First-principles data

HSE06 on r2SCAN geometries gives a Ga atom (bonded to 4 O; 2.89 Å from the defect) at interstitial H (charge -1; as a hydroxyl; nearest metals Ga at 2.4 Å, Ga at 2.5 Å, Zn at 2.8 Å, Ga at 2.9 Å and Ga at 3.1 Å) in amorphous InGaZnO4 (a-InGaZnO4) (remark: such values missed their lab check; a learned potential made the glass; metals trap two of the electrons, and in HSE06 such forms are almost never as stable as charge +1) a C_Q (e²qQ/h) of ⁷¹Ga of 15.9 MHz.